Computed values

InGaS3 [P6_1, #169], P_S center (site 2 of 3), 1/18 substitution by PET-OMat-S (machine-learned potential) → energy of substitution 1.96 eV
BiNbO4 [P-1, #2], Ag_Bi center (6-fold site), 1/4 substitution by r²SCAN+D3(BJ)-ATM → energy of substitution 4.51 eV
Zn2SSe [Pm, #6], P_Se center (site 2 of 4), 1/8 substitution by r2SCAN → energy of substitution 2.15 eV
Ba2Rh3IrSn4 [P-4m2, #115], Sb_Sn center (site 2 of 3), 1/16 substitution by PBEsol → energy of substitution -0.17 eV
LaAs5 [P2_1/m, #11], P_As center (5-fold site), 1/30 substitution by r²SCAN+SOC (remark: doubtful: it includes the strain energy of another functional's geometry) → energy of substitution 0.08 eV
NaScBi2O6 [R3, #146], Sb_Bi center (site 1 of 2), 1/8 substitution by r2SCAN (remark: doubtful) → energy of substitution -2.36 eV
IrPtSn4 [P4/mmm], Cu substituting for Ir, 1 in 4 by LDA (remark: doubtful: it includes the strain energy of another functional's geometry) → energy of substitution 1.39 eV
Ni5InP [P4/mmm, #123], Ag_Ni center (12-fold site), 1/20 substitution by PET-OMat-S (machine-learned potential) → energy of substitution 0.71 eV
delafossite ScCuO2 [R-3m, No. 166], boron replacing copper, 1 of 13 replaced by r2SCAN (remark: doubtful) → energy of substitution 3.11 eV
MoB3 [R-3m], C substituting for B, 1 in 24 by r2SCAN → energy of substitution 1.12 eV
In3AlP2Sb2 [Cmm2, #35], Sn_Sb center, 1/8 substitution by LDA (remark: doubtful: it includes the strain energy of another functional's geometry) → energy of substitution 0.91 eV
Mg4Zn4S5Te3 [P3m1, #156], As_Te center (site 3 of 3), 1/9 substitution by BEEF-vdW (remark: doubtful: it includes the strain energy of another functional's geometry) → energy of substitution 1.05 eV
AlB2-type YSi2, Pd_Si center, 1/16 substitution by r²SCAN+SOC → energy of substitution -3.01 eV
NaPdTl2F6 [I4/mmm, #139], Ge_Tl center, 1/6 substitution by TM (remark: doubtful: it includes the strain energy of another functional's geometry) → energy of substitution -0.13 eV
La3Se4 [I-43d, #220], Zr_La center, 1/12 substitution by LDA → energy of substitution 2.21 eV
Y6SbP2S3 [P-1], C substituting for S (site 2 of 2), 1 in 9 by rev-vdW-DF2 (remark: doubtful: it includes the strain energy of another functional's geometry) → energy of substitution 3.82 eV